{"compound": "ordered Cd₀.₅Hg₀.₅SiP₂", "space_group": "I-4", "method": "PET-OMat-S (machine-learned potential)", "E_form [eV/atom]": -0.14}
{"compound": "CaGeC₂O₆", "space_group": "R-3", "method": "MACE-MPA-0 (machine-learned potential)", "E_form [eV/atom]": -1.87}